Simulation summary

the gas-phase ion-pair formation e⁻ + In(OMe)2 → In(OMe)⁺ + OCH3⁻ + e⁻
functional: ωB97M-V//ωB97X-D3(BJ)
remark: not checked against measurements
thermochemical threshold Eth(0 K): 7.85 eV